Calculated properties

r²SCAN gives La5Pt2O12 in C2/m, #12 a centroid of the La-projected phonon DOS of 136 1/cm, a centroid of the Pt-projected phonon DOS of 198 1/cm and a centroid of the O-projected phonon DOS of 391 1/cm.
r²SCAN predicts that Ba2ZnSi2O7 in C2/c, #15 has a centroid of the Ba-projected phonon DOS of 101 1/cm, a centroid of the Zn-projected phonon DOS of 191 1/cm, a centroid of the Si-projected phonon DOS of 583 1/cm and a centroid of the O-projected phonon DOS of 467 1/cm.
r²SCAN predicts that Ca2CuZn2As3 in P63/mmc, #194 has a centroid of the Ca-projected phonon DOS of 168 1/cm, a centroid of the Cu-projected phonon DOS of 142 1/cm, a centroid of the Zn-projected phonon DOS of 132 1/cm and a centroid of the As-projected phonon DOS of 158 1/cm.
r2SCAN+U gives CaLa2FeO6 in P-1, #2 a centroid of the Ca-projected phonon DOS of 285 1/cm, a centroid of the La-projected phonon DOS of 120 1/cm, a centroid of the Fe-projected phonon DOS of 350 1/cm and a centroid of the O-projected phonon DOS of 383 1/cm.
r2SCAN+U gives TiV3O8 in P1, #1 a centroid of the Ti-projected phonon DOS of 337 1/cm, a centroid of the V-projected phonon DOS of 326 1/cm and a centroid of the O-projected phonon DOS of 441 1/cm.
r²SCAN predicts that ordered Mg0.25Zn0.75O in Pmn21, #31 has a centroid of the Mg-projected phonon DOS of 356 1/cm, a centroid of the Zn-projected phonon DOS of 186 1/cm and a centroid of the O-projected phonon DOS of 451 1/cm.
r²SCAN gives LaNiSi in I41md, #109 a centroid of the La-projected phonon DOS of 96 1/cm, a centroid of the Ni-projected phonon DOS of 145 1/cm and a centroid of the Si-projected phonon DOS of 250 1/cm.
r²SCAN gives Fe8N in I4/mmm, #139 a centroid of the Fe-projected phonon DOS of 224 1/cm and a centroid of the N-projected phonon DOS of 545 1/cm.
r2SCAN+U gives ScIn2CrO6 in R3 a centroid of the Sc-projected phonon DOS of 285 1/cm, a centroid of the In-projected phonon DOS of 170 1/cm, a centroid of the Cr-projected phonon DOS of 313 1/cm and a centroid of the O-projected phonon DOS of 439 1/cm.
r2SCAN+rVV10 predicts that Cu2MgSnTe4 in P-42m, #111 has a centroid of the Cu-projected phonon DOS of 123 1/cm, a centroid of the Mg-projected phonon DOS of 237 1/cm, a centroid of the Sn-projected phonon DOS of 124 1/cm and a centroid of the Te-projected phonon DOS of 109 1/cm.
r²SCAN gives HoPdBi in F-43m, #216 a centroid of the Ho-projected phonon DOS of 104 1/cm, a centroid of the Pd-projected phonon DOS of 118 1/cm and a centroid of the Bi-projected phonon DOS of 96 1/cm.
r²SCAN gives LaZnSn in P63/mmc, #194 a centroid of the La-projected phonon DOS of 103 1/cm, a centroid of the Zn-projected phonon DOS of 131 1/cm and a centroid of the Sn-projected phonon DOS of 115 1/cm.
r2SCAN+rVV10 gives ordered Mg0.25Cd0.75Te in Amm2, #38 a centroid of the Mg-projected phonon DOS of 227 1/cm, a centroid of the Cd-projected phonon DOS of 95 1/cm and a centroid of the Te-projected phonon DOS of 104 1/cm.
r²SCAN predicts that Mg2TiSiN4 in Pmn21, #31 has a centroid of the Mg-projected phonon DOS of 333 1/cm, a centroid of the Ti-projected phonon DOS of 350 1/cm, a centroid of the Si-projected phonon DOS of 491 1/cm and a centroid of the N-projected phonon DOS of 574 1/cm.
r²SCAN predicts that MgAuGa in P-62m, #189 has a centroid of the Mg-projected phonon DOS of 204 1/cm, a centroid of the Au-projected phonon DOS of 77 1/cm and a centroid of the Ga-projected phonon DOS of 135 1/cm.
r2SCAN+rVV10 predicts that In2(C2O4)(SeO3)2·4H2O in P-1 has a centroid of the In-projected phonon DOS of 160 1/cm, a centroid of the H-projected phonon DOS of 1654 1/cm, a centroid of the C-projected phonon DOS of 973 1/cm, a centroid of the Se-projected phonon DOS of 262 1/cm and a centroid of the O-projected phonon DOS of 447 1/cm.